Simulation summary

| Formula | Space group | Functional | Remark | Energy of mixing ΔE_mix (reference states: Zr6MnZn5 and Hf6MnZn5, both in space group Immm) [meV atom⁻¹] |
|---|---|---|---|---|
| HfZr5MnZn5 | Imm2, no. 44 | HSE06 | doubtful: it includes the strain energy of another functional's geometry | -2.837 |